Relaxed structures from a DFT study of these cases:
- triangular 6-atom Co islands on the (0001) surface of Co (P63/mmc); unreconstructed, one layer high on the crystal's own sites, 6×6 cell, one bounded by A steps (square microfacets) and one by B steps (triangular microfacets)
- a triangular 6-atom Co island on the (0001) surface of Co (P63/mmc); unreconstructed, one layer high on the crystal's own sites, 6×6 cell

They can include metastable forms, forms that only their symmetry keeps from distorting, and reference structures, such as a clean host or a free molecule. Many lattices were held, and may come from another functional.

A slab (4 Co atoms, net moment 6.6 μB), relaxed in PBEsol with the first 2 atoms held:
4
Lattice="2.4539 0 0 1.2269 2.1251 0 0 0 19.9" pbc="T T F"
Co 2.454 1.417 5.479
Co 1.227 0.708 7.46
Co 2.454 1.417 9.486
Co 1.227 0.708 11.405

A slab (150 Co atoms, net moment 247.6 μB), relaxed in PBEsol with the first 72 atoms held:
150
Lattice="14.7234 0 0 7.3617 12.7508 0 0 0 19.9" pbc="T T F"
Co 2.454 1.417 5.479
Co 4.908 1.417 5.479
Co 7.362 1.417 5.479
Co 9.816 1.417 5.479
Co 12.27 1.417 5.479
Co 14.723 1.417 5.479
Co 3.681 3.542 5.479
Co 6.135 3.542 5.479
Co 8.589 3.542 5.479
Co 11.043 3.542 5.479
Co 13.496 3.542 5.479
Co 15.95 3.542 5.479
Co 4.908 5.667 5.479
Co 7.362 5.667 5.479
Co 9.816 5.667 5.479
Co 12.27 5.667 5.479
Co 14.723 5.667 5.479
Co 17.177 5.667 5.479
Co 6.135 7.792 5.479
Co 8.589 7.792 5.479
Co 11.043 7.792 5.479
Co 13.496 7.792 5.479
Co 15.95 7.792 5.479
Co 18.404 7.792 5.479
Co 7.362 9.917 5.479
Co 9.816 9.917 5.479
Co 12.27 9.917 5.479
Co 14.723 9.917 5.479
Co 17.177 9.917 5.479
Co 19.631 9.917 5.479
Co 8.589 12.042 5.479
Co 11.043 12.042 5.479
Co 13.496 12.042 5.479
Co 15.95 12.042 5.479
Co 18.404 12.042 5.479
Co 20.858 12.042 5.479
Co 1.227 0.708 7.46
Co 3.681 0.708 7.46
Co 6.135 0.708 7.46
Co 8.589 0.708 7.46
Co 11.043 0.708 7.46
Co 13.496 0.708 7.46
Co 2.454 2.834 7.46
Co 4.908 2.834 7.46
Co 7.362 2.834 7.46
Co 9.816 2.834 7.46
Co 12.27 2.834 7.46
Co 14.723 2.834 7.46
Co 3.681 4.959 7.46
Co 6.135 4.959 7.46
Co 8.589 4.959 7.46
Co 11.043 4.959 7.46
Co 13.496 4.959 7.46
Co 15.95 4.959 7.46
Co 4.908 7.084 7.46
Co 7.362 7.084 7.46
Co 9.816 7.084 7.46
Co 12.27 7.084 7.46
Co 14.723 7.084 7.46
Co 17.177 7.084 7.46
Co 6.135 9.209 7.46
Co 8.589 9.209 7.46
Co 11.043 9.209 7.46
Co 13.496 9.209 7.46
Co 15.95 9.209 7.46
Co 18.404 9.209 7.46
Co 7.362 11.334 7.46
Co 9.816 11.334 7.46
Co 12.27 11.334 7.46
Co 14.723 11.334 7.46
Co 17.177 11.334 7.46
Co 19.631 11.334 7.46
Co 14.723 1.433 9.439
Co 8.602 12.035 9.439
Co 20.844 12.035 9.439
Co 2.473 1.428 9.467
Co 4.912 1.426 9.486
Co 7.362 1.418 9.485
Co 9.811 1.426 9.486
Co 12.25 1.428 9.467
Co 3.691 3.541 9.486
Co 6.135 3.542 9.497
Co 8.589 3.542 9.497
Co 11.032 3.541 9.486
Co 13.494 3.537 9.474
Co 15.953 3.537 9.474
Co 4.909 5.666 9.485
Co 7.362 5.667 9.497
Co 9.815 5.666 9.485
Co 12.267 5.665 9.483
Co 14.723 5.665 9.483
Co 17.179 5.665 9.483
Co 6.141 7.784 9.486
Co 8.583 7.784 9.486
Co 11.04 7.791 9.483
Co 13.496 7.792 9.484
Co 15.951 7.792 9.484
Co 18.407 7.791 9.483
Co 7.362 9.895 9.467
Co 9.81 9.917 9.474
Co 12.268 9.918 9.483
Co 14.723 9.918 9.484
Co 17.179 9.918 9.483
Co 19.637 9.917 9.474
Co 11.039 12.048 9.474
Co 13.496 12.045 9.483
Co 15.951 12.045 9.483
Co 18.407 12.048 9.474
Co 1.231 0.711 11.36
Co 3.714 0.679 11.448
Co 6.135 0.708 11.404
Co 8.588 0.708 11.404
Co 11.009 0.679 11.448
Co 13.492 0.711 11.36
Co 4.899 2.828 11.431
Co 7.362 2.83 11.409
Co 9.825 2.828 11.431
Co 2.445 2.877 11.448
Co 12.279 2.877 11.448
Co 14.723 2.878 11.446
Co 3.681 4.959 11.404
Co 6.132 4.96 11.409
Co 8.591 4.96 11.409
Co 11.043 4.959 11.404
Co 13.497 4.97 11.401
Co 15.95 4.97 11.401
Co 4.907 7.083 11.404
Co 7.362 7.094 11.431
Co 9.816 7.083 11.404
Co 12.268 7.083 11.402
Co 14.723 7.088 11.402
Co 17.179 7.083 11.402
Co 6.092 9.195 11.448
Co 8.631 9.195 11.448
Co 11.052 9.204 11.401
Co 13.5 9.207 11.402
Co 15.946 9.207 11.402
Co 18.394 9.204 11.401
Co 7.362 11.329 11.36
Co 9.854 11.312 11.446
Co 12.279 11.328 11.401
Co 14.723 11.336 11.402
Co 17.168 11.328 11.401
Co 19.593 11.312 11.446
Co 2.414 1.394 13.211
Co 12.309 1.394 13.211
Co 14.723 1.365 13.244
Co 7.362 9.963 13.211
Co 8.544 12.068 13.244
Co 20.903 12.068 13.244
